Computed values

| Crystal | System | Functional | Remark | N 1s binding energy shift relative to N bonded to 2 C and one Si in gas-phase SiMe2(NMe2)2 [eV] |
|---|---|---|---|---|
| OH-terminated α-cristobalite SiO2(101) bearing 4.9 single Si–OH groups per square nanometer | N atom (in a molecule with no bond to the surface; bonded to 2 C and Si) of intact adsorbed SiMe2(NMe2)2, 0.61 nm⁻² coverage | HSE06 ΔSCF on r2SCAN+rVV10 geometries | not checked against measurements | 0.28 |